Simulation summary

When Sb2Se2Te (Cm) is calculated with evGW@r2SCAN, the computed band gap is 0.64 eV. We ran HSE06 on the (10-10) surface of MgLaIr2Ge2 (P-3m1) (7.5 Å film) and found that its computed band gap is 0.00 eV. When the (010) surface of LaTaN2O (P21/m, no. 11) (7.8 Å thick) is calculated with TM, the computed band gap is 2.26 eV. When bulk LaTaN2O (perovskite) is measured, the optical gap is 2.0 eV (powder, from absorption onset wavelength, diffuse reflectance). When La2AsSb (P63/mmc, no. 194) is calculated with r²SCAN, the computed band gap is 0.00 eV. When the (110) surface of WPd5Cu4 (P4/mmm, no. 123) (7.9 Å thick) is calculated with HSE06, the computed band gap is 0.00 eV. We ran HISS+SOC on AuCu2 (I4/mmm, no. 139) and found that its computed band gap is 0.00 eV. When the (100) surface of MnCoSn4 (I422, no. 97) (12.9 Å thick) is calculated with HSE06, the computed band gap is 0.00 eV. We ran BEEF-vdW on iridium monosilicide (P21/c, no. 14) and found that its computed band gap is 0.00 eV. We ran HSE06 on the (11-20) surface of La2PTe (R3m, no. 160) (12.7 Å thick) and found that its computed band gap is 0.00 eV. We ran LDA on the (10-10) surface of TiCoSn (P63/mmc, no. 194) (11.4 Å thick) and found that its computed band gap is 0.00 eV. We ran GGA-PBEsol on the (010) surface of V3Se4 (C2/m, no. 12) (8.3 Å thick) (remark: not the ground state; doubtful) and found that its computed band gap is 0.00 eV. When a (110) thin film of VNi5 (roughly 9 Å in thickness, corresponding to a {311} face of the cubic parent) is calculated with HSE06, the computed band gap is 0.00 eV.